transition-state theory on HSE06-D3(BJ)//r²SCAN+rVV10 predicts that benzotriazole adsorbed on a-Si3N4 slab terminated by NH2 (4.3 nm⁻²) and NH (4.3 nm⁻²) (simulation cell cross-section 1.16 nm²) (remark: not checked against measurements; one patch of a glass that a learned potential made; the slab has a lower form) has an Arrhenius desorption activation energy of the intact molecule at 250 °C of 1.06 eV, a lg(k_des/s⁻¹), molecular desorption, T = 150 °C of 4.5, a lg(k_des/s⁻¹), molecular desorption, T = 250 °C of 7.0, a lg(k_des/s⁻¹), molecular desorption, T = 350 °C of 8.6 and a lg(k_des/s⁻¹), molecular desorption, T = 450 °C of 9.7.
transition-state theory on r²SCAN+rVV10 gives tetrakis(tert-butoxo)hafnium adsorbed on a full inhibitor layer of acetic acid (bound by AcOH + OH* → C2H3O2* + H2O; 3.4 per nm²) on amorphous SiO2 with 4.1 OH per nm² (1.45 nm² cell) (remark: not checked against measurements; one patch of a glass that a learned potential made; the slab has a lower form; with estimated vibrations) an Arrhenius desorption activation energy of the intact molecule at 250 °C of 1.18 eV, a log10(A_des / s⁻¹) for molecular desorption at 250 °C of 22.8, a lg(k_des/s⁻¹), molecular desorption, T = 150 °C of 8.8 and a lg(k_des/s⁻¹), molecular desorption, T = 250 °C of 11.5.
transition-state theory on rev-vdW-DF2//r²SCAN+rVV10 gives (ethylcyclopentadienyl)(pyrrolyl)ruthenium adsorbed on a full inhibitor layer of bis(dimethylamino)dimethylsilane (bound by SiMe2(NMe2)2 → SiC6H17N2* + ½ H2; 1.9 per nm²) on bare Ru(0001) (1.57 nm² cell) (remark: not checked against measurements; it binds more strongly between the inhibitors; rates may be too high at low temperature; with estimated vibrations) an Arrhenius desorption activation energy of the intact molecule at 250 °C of 0.53 eV, a lg(k_des/s⁻¹), molecular desorption, T = 150 °C of 11.7 and a lg(k_des/s⁻¹), molecular desorption, T = 250 °C of 12.9.
transition-state theory on ωB97M-V//r²SCAN+rVV10 gives (cyclopentadienyl)tris(dimethylamido)hafnium adsorbed on a full inhibitor layer of pyrrole (bound by pyrrole + OH* → C4H4N* + H2O; 3.3 per nm²) on a-HfO2 (6.7 OH/nm²) (simulation cell cross-section 1.19 nm²) (remark: not checked against measurements; one patch of a glass that a learned potential made; with estimated vibrations) an Arrhenius desorption activation energy of the intact molecule at 250 °C of 1.07 eV, a lg(k_des/s⁻¹), molecular desorption, T = 150 °C of 6.4, a lg(k_des/s⁻¹), molecular desorption, T = 250 °C of 8.8 and a lg(k_des/s⁻¹), molecular desorption, T = 350 °C of 10.5.
transition-state theory on r²SCAN+rVV10 predicts that tricarbonyl(trimethylenemethane)ruthenium adsorbed on a full inhibitor layer of butanethiol (bound by BuSH + OH* → C4H9S* + H2O; 3.1 per nm²) on amorphous Ta2O5 with 4.7 OH per nm² (1.27 nm² cell) (remark: not checked against measurements; one patch of a glass that a learned potential made; the slab has a lower form; with estimated vibrations) has an Arrhenius desorption activation energy of the intact molecule at 250 °C of 0.58 eV, a log10(A_des / s⁻¹) for molecular desorption at 250 °C of 17.6, a lg(k_des/s⁻¹), molecular desorption, T = 150 °C of 10.6, a lg(k_des/s⁻¹), molecular desorption, T = 250 °C of 12.0 and a lg(k_des/s⁻¹), molecular desorption, T = 350 °C of 12.9.
transition-state theory on r²SCAN+rVV10 predicts that TiCl4 adsorbed on a full inhibitor layer of acetic acid (bound by AcOH → C2H3O2* + ½ H2; 5.6 per nm²), less one molecule per cell, on clean TiN(100) (simulation cell cross-section 1.78 nm²) (remark: not checked against measurements; with estimated vibrations) has an Arrhenius desorption activation energy of the intact molecule at 250 °C of 1.87 eV, a log10(A_des / s⁻¹) for molecular desorption at 250 °C of 18.2, a lg(k_des/s⁻¹), molecular desorption, T = 150 °C of -4.1, a lg(k_des/s⁻¹), molecular desorption, T = 250 °C of 0.2 and a lg(k_des/s⁻¹), molecular desorption, T = 350 °C of 3.0.
transition-state theory on optB88-vdW//r²SCAN+rVV10 predicts that HfCl4 adsorbed on a full inhibitor layer of acetylacetone (enol) (bound by Hacac + OH* → C5H7O2* + H2O; 2.5 per nm²) on disordered RuO2 on Ru(0001) with an OH density of 3.8 nm⁻² (ruthenium native-oxide model) (simulation cell cross-section 1.57 nm²) (remark: not checked against measurements; its electronic state is in doubt; one patch of a glass that a learned potential made; with estimated vibrations) has an Arrhenius desorption activation energy of the intact molecule at 250 °C of 1.66 eV, a lg(k_des/s⁻¹), molecular desorption, T = 150 °C of -1.1, a lg(k_des/s⁻¹), molecular desorption, T = 250 °C of 2.7 and a lg(k_des/s⁻¹), molecular desorption, T = 350 °C of 5.3.
transition-state theory on optB88-vdW//r²SCAN+rVV10 predicts that bis(acetylacetonato)dioxomolybdenum adsorbed on a-TiO2 (4.1 OH/nm²) (simulation cell cross-section 1.46 nm²) (remark: not checked against measurements; a lower, reacted state exists; one patch of a glass that a learned potential made) has an Arrhenius desorption activation energy of the intact molecule at 250 °C of 1.77 eV, a lg(k_des/s⁻¹), molecular desorption, T = 150 °C of -0.6, a lg(k_des/s⁻¹), molecular desorption, T = 250 °C of 3.5, a lg(k_des/s⁻¹), molecular desorption, T = 350 °C of 6.2 and a lg(k_des/s⁻¹), molecular desorption, T = 450 °C of 8.1.
transition-state theory on HSE06-D3(BJ)//r²SCAN+rVV10 predicts that MoCl5 adsorbed on a full inhibitor layer of benzotriazole (bound by benzotriazole + OH* → C6H4N3* + H2O; 3.6 per nm²) on a-Al2O3 (7.2 OH/nm²) (simulation cell cross-section 1.11 nm²) (remark: not checked against measurements; one patch of a glass that a learned potential made; the slab has a lower form; with estimated vibrations) has an Arrhenius desorption activation energy of the intact molecule at 400 °C of 0.67 eV, a lg(k_des/s⁻¹), molecular desorption, T = 250 °C of 10.0, a lg(k_des/s⁻¹), molecular desorption, T = 400 °C of 11.5 and a lg(k_des/s⁻¹), molecular desorption, T = 550 °C of 12.4.
transition-state theory on optB88-vdW//r²SCAN+rVV10 predicts that tetrakis(dimethylamido)hafnium adsorbed on a full inhibitor layer of thiophene (bound by thiophene → C4H4S*; 2.7 per nm²) on clean tungsten (110) surface (simulation cell cross-section 1.48 nm²) (remark: not checked against measurements; with estimated vibrations) has an Arrhenius desorption activation energy of the intact molecule at 250 °C of 1.02 eV, a lg(k_des/s⁻¹), molecular desorption, T = 150 °C of 6.9, a lg(k_des/s⁻¹), molecular desorption, T = 250 °C of 9.2 and a lg(k_des/s⁻¹), molecular desorption, T = 350 °C of 10.8.
transition-state theory on HSE06-D3(BJ)//r²SCAN+rVV10 predicts that tetrakis(tert-butoxo)hafnium adsorbed on monoclinic ZrO2(-111), hydroxylated (4.5 bridging OH per nm²) (simulation cell cross-section 1.33 nm²) (remark: not checked against measurements; includes a rearrangement of the surface) has an Arrhenius desorption activation energy of the intact molecule at 250 °C of 2.79 eV, a lg(k_des/s⁻¹), molecular desorption, T = 150 °C of -8.7, a lg(k_des/s⁻¹), molecular desorption, T = 250 °C of -2.3, a lg(k_des/s⁻¹), molecular desorption, T = 350 °C of 2.0 and a lg(k_des/s⁻¹), molecular desorption, T = 450 °C of 5.1.
transition-state theory on rev-vdW-DF2//r²SCAN+rVV10 gives aniline adsorbed on W native oxide, modeled as a-WO3 with 4.1 OH/nm² (simulation cell cross-section 1.46 nm²) (remark: not checked against measurements; one patch of a glass that a learned potential made) an Arrhenius desorption activation energy of the intact molecule at 250 °C of 0.88 eV, a lg(k_des/s⁻¹), molecular desorption, T = 150 °C of 7.2, a lg(k_des/s⁻¹), molecular desorption, T = 250 °C of 9.2, a lg(k_des/s⁻¹), molecular desorption, T = 350 °C of 10.6 and a lg(k_des/s⁻¹), molecular desorption, T = 450 °C of 11.5.